Computed values

1. R-3m YOF(0001)/Pmn2<sub>1</sub> Ag<sub>3</sub>PS<sub>4</sub>(010): r2SCAN+rVV10 work of separation 0.372 J/m², shortest distance across 2.68 Å, interface dipole -0.103 eV
2. P6<sub>3</sub>/mmc C(0001)/Fm-3m Rb<sub>2</sub>Te(111): r2SCAN+rVV10 shortest distance across 3.23 Å, interface dipole 0.761 eV
3. Al<sub>3</sub>Sc(111) bonded to Ti-terminated 211 MAX-structured Ti<sub>2</sub>AlC(0001): r2SCAN+rVV10 work of separation 3.67 J/m², work of adhesion (at most twice the metal's surface energy) 3.00 J/m², contact angle 0 degrees, spacing 2.46 Å
4. CoSi<sub>2</sub>(111)/MoS<sub>2</sub> monolayer junction: r2SCAN+rVV10 unrelaxed work of separation 0.381 J/m², spacing 3.08 Å, work function of the contact 5.24 eV, change of vacuum level on adding the sheet -0.0130 eV
5. Pca21 HfO2(110) on Ia-3 Dy2O3(110): r2SCAN+rVV10 with HSE06 band edges (remark: 4f levels left out) valence offset (film less substrate) 0.0125 eV, conduction offset (film less substrate) 0.561 eV
6. P2<sub>1</sub>/c MoO<sub>2</sub>(010)/Fm-3m HfO<sub>2</sub>(111): r2SCAN+rVV10 shortest distance across 1.80 Å, interface dipole 1.00 eV
7. I4/mmm SrO<sub>2</sub>(001)/P2<sub>1</sub>2<sub>1</sub>2<sub>1</sub> BaSiO<sub>3</sub>(001): r2SCAN+rVV10 work of separation 0.570 J/m², shortest distance across 2.52 Å, interface dipole 0.570 eV
8. Immm Nb3B4(001) on F-43m TaRuSb(110): r2SCAN+rVV10 with HSE06 band edges (remark: this method failed a lab check: a barrier's change between two metals on one substrate) electron barrier 0.737 eV, hole barrier 0.509 eV
9. P6<sub>3</sub>/mmc Ti<sub>2</sub>GaC(0001) contact to P-3m1 Ge<sub>2</sub>Sb<sub>2</sub>Te<sub>5</sub>(0001): r2SCAN+rVV10 with HSE06 band edges (remark: this method failed a lab check: a barrier's change between two metals on one substrate) electron barrier -0.0993 eV, hole barrier 0.432 eV
10. F-43m ZnS(110)/Pm-3m Ca<sub>3</sub>SnO(110) interface: r2SCAN+rVV10 with HSE06 band edges valence offset (film less substrate) -2.34 eV, conduction offset (film less substrate) 0.820 eV
11. amorphous Y0.9Si0.1O1.55 on GaN: r2SCAN with hybrid band edges (remark: a learned potential made the glass) hole barrier 1.28 eV
12. Fm-3m PbSe(100)/R-3m KNdS<sub>2</sub>(10-14): r2SCAN+rVV10 work of separation 0.834 J/m², shortest distance across 2.89 Å, interface dipole 0.868 eV